| Formula | Case | Theory | Remark | Mass-weighted displacement ΔQ between the charge states (+1/-1) [amu^½ Å] |
|---|---|---|---|---|
| an As vacancy near the interface of pseudomorphic In0.5Al0.5As on In0.5Ga0.5As(001) | 9.5 Å into the In0.5Ga0.5As from interface 2, at a site bonded to 2 Ga + 2 In | hybrid DFT (HSE06) | one site in one model; one charge is only metastable; not converged with the cell's size; this method missed its lab check; includes rebonding | 12.0 |